Relaxed structures from a DFT study of Ge on In's site at the P core of the perfect 60° dislocation in InP (F-43m)

They can include metastable forms and reference structures, such as a clean host or a free molecule. Learned potentials proposed many of the starting structures, and made any amorphous part.

The defect in the dipole's cell (GeIn287P288, charge -1), relaxed in r2SCAN:
576
Lattice="19.6787 -20.5315 -0.9592 23.5939 20.5315 0.4259 0 0 16.707" pbc="T T T"
P 23.919 -3.847 -0.061
In 19.056 -2.972 -0.069
In 26.336 -2.994 -0.057
P 16.712 -3.891 0.04
P 21.71 -7.257 0.124
P 29.089 -7.19 0.139
In 24.118 -6.407 0.092
P 31.574 -3.567 0.094
P 21.508 -17.53 0.21
In 23.964 -16.654 0.203
P 24.134 -14.089 0.224
In 26.583 -13.258 0.231
P 26.641 -10.673 0.193
In 21.779 -9.817 0.2
In 29.078 -9.802 0.219
In 16.919 -6.43 0.204
In 31.518 -6.22 0.196
In 16.803 -16.678 0.269
P 16.947 -14.122 0.336
In 19.343 -13.242 0.262
P 19.377 -10.684 0.26
P 11.494 -0.907 0.268
In 14.625 -9.869 0.395
P 14.563 -7.335 0.404
Ge 12.02 -3.201 0.4
In 34.199 -2.893 0.415
P 12.244 -10.721 0.528
In 9.863 -6.655 0.617
P 42.141 -0.46 0.583
In 37.47 0.435 0.616
P 9.928 -4.132 0.745
P 35.004 -0.411 0.694
P 7.436 -7.308 0.755
P 38.001 2.958 0.77
In 5.362 -2.919 0.922
In 33.444 4.061 0.941
In 35.856 7.292 0.887
P 33.438 6.569 1
P 6.04 -0.432 1.133
In 1.314 0.47 1.104
P 31.088 3.179 1.071
In 31.027 10.697 1.101
In 8.556 0.382 1.16
P 9.207 2.889 1.197
In 28.662 7.359 1.174
P 28.63 9.887 1.204
In 11.79 3.618 1.304
P 11.773 6.254 1.264
P 26.314 6.431 1.302
In 14.191 7.207 1.327
P 14.21 9.821 1.261
P 21.49 9.815 1.342
In 16.645 10.673 1.327
In 23.885 10.698 1.305
P 16.729 13.257 1.329
P 23.958 13.255 1.343
In 26.35 14.157 1.292
In 26.448 3.884 1.356
P 19.118 6.391 1.386
In 21.521 7.254 1.371
In 19.174 14.096 1.366
P 19.415 16.658 1.436
P 26.559 16.707 1.39
In 21.867 17.55 1.436
P 14.949 -0.532 1.516
P 16.866 2.957 1.456
P 24.108 2.961 1.47
In 19.273 3.83 1.478
In 17.297 0.42 1.649
P 22.159 -0.462 1.726
P 29.313 -0.422 1.715
In 24.527 0.426 1.713
P 20.266 -3.85 2.043
In 22.654 -2.989 2.003
In 31.42 0.848 2.022
P 27.667 -3.802 2.066
In 15.485 -2.988 2.074
In 30.119 -2.904 2.123
P 25.371 -7.244 2.193
In 20.491 -6.4 2.206
In 27.797 -6.378 2.21
P 17.93 -17.567 2.349
In 20.348 -16.659 2.305
P 20.52 -14.1 2.346
In 22.939 -13.231 2.315
P 22.989 -10.666 2.291
P 30.279 -10.723 2.322
In 25.414 -9.818 2.275
P 18.11 -7.276 2.296
P 32.732 -7.162 2.309
P 13.143 -3.906 2.347
In 15.804 -13.238 2.438
In 18.191 -9.825 2.353
P 15.807 -10.696 2.475
In 13.341 -6.47 2.462
In 35.204 -6.384 2.455
P 35.401 -3.806 2.51
In 11.051 -9.925 2.634
In 37.914 -2.998 2.57
P 11.015 -7.412 2.708
P 38.566 -0.485 2.697
In 41.013 0.432 2.678
In 34.049 0.679 2.823
In 6.299 -6.434 2.865
In 8.834 -3.145 2.89
In 36.947 3.916 2.871
P 6.435 -3.899 2.962
P 34.553 3.165 3.007
P 37.012 6.445 2.961
In 32.255 7.373 3.103
P 2.452 -0.422 3.187
In 4.916 0.475 3.226
P 5.472 3 3.25
In 29.914 4.045 3.171
P 29.866 6.556 3.249
P 32.218 9.888 3.174
P 9.557 -0.71 3.273
In 7.985 3.795 3.283
P 8.104 6.379 3.284
In 10.569 7.191 3.34
In 13.009 10.748 3.335
In 27.45 10.732 3.304
P 13.149 2.853 3.408
P 27.641 3.015 3.449
P 15.457 6.373 3.433
In 25.115 7.287 3.394
P 17.866 9.814 3.422
P 25.073 9.838 3.385
In 20.285 10.671 3.432
P 27.497 13.272 3.364
In 22.784 14.12 3.439
In 13.592 0.287 3.485
In 15.568 3.792 3.514
In 22.9 3.842 3.547
P 22.738 6.398 3.461
In 17.879 7.24 3.466
P 20.37 13.236 3.452
P 23.024 16.676 3.516
In 25.44 17.595 3.491
P 20.52 2.967 3.584
P 18.547 -0.452 3.778
P 25.756 -0.471 3.835
In 20.924 0.426 3.784
In 28.077 0.5 3.767
P 23.917 -3.847 4.115
In 19.016 -2.974 4.097
In 26.335 -2.994 4.121
P 16.657 -3.876 4.193
P 21.707 -7.255 4.302
P 29.089 -7.189 4.316
In 24.116 -6.407 4.269
P 31.574 -3.566 4.272
P 21.511 -17.53 4.388
In 16.804 -16.678 4.448
In 23.967 -16.655 4.383
P 24.135 -14.089 4.403
In 26.584 -13.258 4.41
In 19.344 -13.24 4.441
P 19.376 -10.682 4.439
P 26.642 -10.672 4.371
In 21.778 -9.815 4.378
In 29.079 -9.8 4.397
In 16.901 -6.414 4.374
In 31.519 -6.219 4.373
P 11.44 -0.617 4.425
P 16.948 -14.121 4.516
In 14.612 -9.825 4.558
P 14.53 -7.283 4.552
In 12.054 -3.065 4.59
In 34.2 -2.893 4.592
P 12.244 -10.714 4.707
In 9.822 -6.621 4.812
P 42.143 -0.459 4.76
In 37.471 0.435 4.793
P 7.411 -7.333 4.937
P 35.005 -0.412 4.871
P 38.002 2.959 4.947
P 9.813 -4.132 4.955
In 5.394 -2.931 5.08
In 33.444 4.065 5.117
In 35.857 7.298 5.063
P 31.088 3.182 5.248
P 33.439 6.574 5.176
P 6.05 -0.443 5.312
In 8.573 0.389 5.338
In 1.319 0.469 5.281
In 31.015 10.681 5.28
P 9.216 2.898 5.373
P 11.776 6.258 5.441
In 28.658 7.351 5.351
P 14.212 9.827 5.439
P 28.619 9.877 5.381
In 11.798 3.617 5.472
In 26.447 3.88 5.533
P 26.309 6.427 5.479
In 14.192 7.215 5.505
In 21.524 7.256 5.547
P 21.492 9.817 5.519
In 16.647 10.678 5.505
In 23.887 10.699 5.481
P 16.731 13.26 5.507
P 23.962 13.256 5.517
In 19.176 14.098 5.544
In 26.354 14.157 5.466
P 16.867 2.963 5.633
P 24.107 2.959 5.647
P 19.121 6.394 5.563
P 19.416 16.66 5.613
P 26.579 16.705 5.555
In 21.869 17.551 5.613
P 14.936 -0.541 5.677
In 19.274 3.831 5.655
In 17.278 0.42 5.826
P 22.16 -0.462 5.905
P 29.313 -0.421 5.892
In 24.527 0.424 5.891
P 20.249 -3.847 6.208
P 27.664 -3.802 6.244
In 22.641 -2.992 6.173
In 31.419 0.85 6.197
In 15.503 -2.993 6.295
In 30.117 -2.903 6.3
P 25.369 -7.245 6.37
In 20.479 -6.396 6.379
In 27.796 -6.379 6.388
P 17.931 -17.566 6.527
In 20.35 -16.659 6.483
P 20.521 -14.1 6.524
In 22.939 -13.232 6.493
P 22.988 -10.666 6.469
P 30.28 -10.722 6.499
In 18.183 -9.817 6.527
In 25.414 -9.82 6.454
P 18.096 -7.268 6.466
P 32.733 -7.161 6.486
In 15.799 -13.221 6.607
P 15.795 -10.676 6.638
In 35.205 -6.383 6.633
In 13.357 -6.475 6.676
P 13.219 -3.954 6.656
P 35.402 -3.805 6.688
In 37.916 -2.998 6.748
In 11.046 -9.916 6.809
P 11.016 -7.407 6.876
P 38.568 -0.485 6.874
In 41.016 0.432 6.856
In 6.286 -6.439 7.044
In 34.049 0.68 6.998
In 36.947 3.919 7.047
In 8.787 -3.167 7.08
P 37.011 6.448 7.137
P 6.389 -3.905 7.162
P 34.554 3.166 7.182
In 29.913 4.043 7.349
In 32.255 7.371 7.281
P 2.454 -0.425 7.364
In 4.92 0.464 7.399
P 5.476 2.992 7.426
P 29.865 6.554 7.426
P 32.217 9.885 7.351
P 9.534 -0.731 7.459
In 7.988 3.795 7.458
P 8.106 6.379 7.462
In 10.571 7.191 7.516
In 13.009 10.75 7.513
In 27.444 10.727 7.482
P 27.486 13.265 7.544
In 13.563 0.276 7.634
P 13.145 2.848 7.581
P 27.64 3.012 7.627
P 15.456 6.372 7.609
P 22.736 6.397 7.639
In 17.878 7.238 7.642
In 25.113 7.284 7.572
P 17.866 9.813 7.598
P 25.069 9.834 7.563
In 20.285 10.671 7.608
P 20.372 13.236 7.628
In 22.786 14.119 7.614
In 15.562 3.789 7.689
In 22.9 3.841 7.724
P 23.032 16.675 7.689
In 25.453 17.591 7.657
P 20.52 2.969 7.762
In 28.076 0.498 7.945
P 18.544 -0.454 7.952
P 25.755 -0.471 8.013
In 20.919 0.428 7.96
P 23.906 -3.846 8.29
In 19.044 -2.971 8.291
In 26.327 -2.996 8.295
In 24.111 -6.406 8.444
P 16.698 -3.876 8.402
P 31.574 -3.567 8.448
P 26.643 -10.677 8.549
P 21.7 -7.252 8.475
P 29.089 -7.192 8.493
P 21.513 -17.534 8.564
In 16.802 -16.671 8.621
In 23.97 -16.661 8.557
P 24.137 -14.094 8.579
In 26.586 -13.264 8.589
In 19.34 -13.236 8.615
P 19.37 -10.678 8.612
In 21.773 -9.813 8.552
In 29.079 -9.804 8.576
In 16.903 -6.414 8.559
In 31.518 -6.22 8.551
P 11.426 -0.635 8.598
P 16.943 -14.112 8.686
In 14.617 -9.84 8.746
P 14.543 -7.307 8.755
In 12.07 -3.082 8.797
In 34.199 -2.892 8.769
P 12.243 -10.715 8.88
P 42.147 -0.462 8.937
In 9.823 -6.627 8.981
P 35.004 -0.41 9.047
In 37.47 0.437 8.968
P 7.411 -7.336 9.112
P 9.817 -4.14 9.13
P 38.002 2.96 9.122
In 35.855 7.298 9.239
In 5.363 -2.932 9.272
In 33.444 4.061 9.293
P 31.088 3.178 9.424
P 33.438 6.57 9.353
P 6.044 -0.449 9.494
In 8.567 0.388 9.514
In 1.323 0.465 9.459
In 28.656 7.349 9.528
In 31.012 10.68 9.455
P 9.213 2.895 9.553
In 11.796 3.612 9.645
P 11.776 6.254 9.618
P 14.211 9.825 9.616
P 28.617 9.874 9.558
In 26.346 14.153 9.645
In 26.445 3.878 9.71
P 19.117 6.389 9.74
P 26.307 6.424 9.656
In 14.191 7.212 9.681
In 21.52 7.252 9.725
P 21.488 9.813 9.696
In 16.647 10.676 9.682
In 23.883 10.696 9.659
P 16.732 13.259 9.683
P 23.955 13.252 9.696
In 19.177 14.097 9.72
P 26.556 16.701 9.741
P 14.927 -0.555 9.84
P 16.862 2.956 9.808
P 24.104 2.957 9.825
In 19.268 3.826 9.832
P 19.421 16.659 9.789
In 21.877 17.548 9.788
In 17.267 0.411 9.996
P 22.155 -0.463 10.082
P 29.313 -0.422 10.069
In 24.524 0.423 10.068
P 20.255 -3.848 10.405
P 27.664 -3.803 10.416
In 22.645 -2.992 10.359
In 31.42 0.847 10.375
P 25.368 -7.245 10.543
In 15.497 -3.001 10.479
In 30.117 -2.905 10.475
P 22.986 -10.666 10.641
In 25.412 -9.819 10.627
P 18.099 -7.27 10.65
In 20.482 -6.397 10.56
In 27.795 -6.379 10.562
P 17.93 -17.566 10.698
In 20.348 -16.659 10.655
P 20.519 -14.1 10.695
In 22.937 -13.232 10.664
P 30.279 -10.731 10.678
In 18.184 -9.818 10.707
P 32.732 -7.164 10.663
In 15.8 -13.227 10.789
P 15.799 -10.684 10.826
In 35.205 -6.385 10.809
In 13.355 -6.474 10.86
P 13.213 -3.952 10.895
P 35.403 -3.807 10.863
In 37.916 -2.999 10.922
In 11.046 -9.921 10.983
P 11.017 -7.412 11.049
P 38.567 -0.485 11.049
In 41.014 0.432 11.028
In 6.283 -6.442 11.216
In 8.783 -3.18 11.24
In 34.049 0.68 11.176
In 36.947 3.916 11.223
P 6.384 -3.908 11.342
P 37.012 6.445 11.311
P 34.553 3.165 11.36
P 2.456 -0.427 11.546
In 29.914 4.041 11.524
In 32.255 7.368 11.457
P 32.216 9.882 11.525
P 9.534 -0.745 11.631
In 4.925 0.46 11.582
P 5.473 2.989 11.606
In 7.986 3.781 11.641
P 8.106 6.368 11.643
P 29.865 6.552 11.602
In 10.572 7.18 11.697
In 25.109 7.281 11.749
P 25.066 9.831 11.74
In 13.008 10.745 11.691
In 27.442 10.724 11.659
P 27.483 13.262 11.721
In 13.56 0.269 11.792
P 13.142 2.841 11.758
P 27.641 3.012 11.803
P 15.453 6.365 11.786
P 22.733 6.393 11.816
In 17.875 7.234 11.819
P 17.864 9.809 11.776
In 20.283 10.668 11.786
P 20.369 13.233 11.806
In 22.783 14.117 11.794
In 25.446 17.591 11.847
P 20.513 2.962 11.94
In 15.559 3.782 11.864
In 22.894 3.837 11.902
P 23.027 16.673 11.872
P 18.533 -0.461 12.128
In 20.91 0.421 12.137
In 28.077 0.498 12.121
P 25.756 -0.472 12.188
P 23.919 -3.848 12.466
In 19.023 -2.977 12.478
In 26.336 -2.995 12.472
In 24.116 -6.408 12.621
P 16.668 -3.879 12.607
P 31.574 -3.568 12.624
P 21.508 -17.531 12.739
In 23.964 -16.654 12.731
P 26.641 -10.674 12.723
In 21.777 -9.817 12.729
In 29.078 -9.803 12.75
P 21.707 -7.256 12.652
P 29.088 -7.191 12.668
In 16.906 -6.415 12.741
In 31.518 -6.22 12.726
In 16.803 -16.679 12.797
P 24.133 -14.089 12.753
In 26.583 -13.26 12.761
In 19.343 -13.241 12.79
P 19.376 -10.684 12.787
P 11.424 -0.621 12.774
P 16.947 -14.122 12.863
In 14.616 -9.84 12.929
P 14.542 -7.302 12.942
In 34.2 -2.894 12.944
In 12.044 -3.068 13.009
P 12.245 -10.722 13.053
In 9.821 -6.636 13.148
P 42.14 -0.46 13.112
In 37.471 0.435 13.145
P 35.005 -0.413 13.224
P 7.409 -7.339 13.285
P 9.803 -4.147 13.302
P 38.001 2.958 13.299
In 35.857 7.292 13.414
In 5.375 -2.933 13.457
In 33.444 4.062 13.471
P 33.438 6.57 13.531
In 1.315 0.469 13.632
P 31.087 3.18 13.602
In 31.012 10.675 13.629
P 6.055 -0.453 13.681
In 8.597 0.351 13.707
P 9.209 2.868 13.739
In 28.656 7.347 13.703
P 28.617 9.873 13.734
In 11.788 3.582 13.828
P 11.775 6.232 13.799
P 26.307 6.424 13.832
P 14.209 9.816 13.794
In 23.882 10.694 13.836
In 26.347 14.152 13.823
In 26.446 3.878 13.886
P 19.112 6.382 13.917
In 14.186 7.201 13.859
In 21.516 7.248 13.902
P 21.486 9.81 13.873
In 16.643 10.671 13.859
P 16.729 13.255 13.86
P 23.956 13.251 13.874
In 19.174 14.095 13.897
P 26.566 16.7 13.925
P 14.9 -0.563 14.031
P 16.851 2.941 13.986
P 24.106 2.957 14
In 19.26 3.817 14.01
P 19.415 16.658 13.967
In 21.867 17.549 13.966
P 29.313 -0.422 14.245
In 17.256 0.396 14.174
In 24.526 0.424 14.243
P 22.159 -0.465 14.255
In 22.657 -2.991 14.531
P 20.272 -3.853 14.571
P 27.667 -3.802 14.596
In 31.42 0.848 14.55
P 25.37 -7.245 14.721
In 20.491 -6.402 14.736
In 27.797 -6.379 14.739
In 15.468 -2.99 14.692
In 30.119 -2.904 14.652
In 20.347 -16.659 14.833
In 22.937 -13.231 14.843
P 22.988 -10.666 14.819
In 25.413 -9.819 14.804
P 18.11 -7.28 14.822
P 32.731 -7.164 14.839
P 17.93 -17.567 14.878
P 20.519 -14.1 14.874
P 30.278 -10.727 14.851
In 18.191 -9.828 14.882
In 15.803 -13.238 14.963
P 15.806 -10.697 14.997
In 35.203 -6.385 14.986
P 35.4 -3.807 15.04
In 13.352 -6.512 15.057
In 37.913 -2.999 15.1
In 11.047 -9.944 15.157
P 11.014 -7.434 15.212
P 13.142 -3.968 15.157
P 38.566 -0.486 15.227
In 41.013 0.432 15.207
In 6.287 -6.449 15.39
In 8.787 -3.2 15.416
In 34.049 0.678 15.352
In 36.947 3.915 15.401
P 6.394 -3.915 15.535
P 34.553 3.164 15.537
P 37.011 6.444 15.49
In 32.252 7.366 15.635
P 2.446 -0.423 15.719
In 4.907 0.474 15.745
In 29.912 4.042 15.702
P 32.214 9.881 15.703
P 5.468 2.998 15.779
In 7.981 3.793 15.811
P 8.102 6.376 15.814
P 29.863 6.553 15.779
In 27.445 10.725 15.836
P 9.579 -0.793 15.858
In 10.569 7.185 15.865
In 25.112 7.283 15.925
P 25.069 9.834 15.917
In 13.007 10.746 15.865
P 27.486 13.263 15.899
In 13.588 0.221 16.044
P 13.114 2.782 15.955
P 27.64 3.013 15.98
In 15.541 3.751 16.047
P 15.443 6.341 15.963
P 22.736 6.395 15.992
In 17.866 7.222 15.996
P 17.86 9.8 15.952
In 20.279 10.663 15.962
P 20.367 13.23 15.982
In 22.781 14.117 15.97
P 23.022 16.673 16.046
In 25.439 17.593 16.019
P 20.518 2.965 16.115
In 22.898 3.84 16.077
P 18.543 -0.459 16.3
In 20.92 0.425 16.309
In 28.077 0.499 16.298
P 25.756 -0.471 16.365
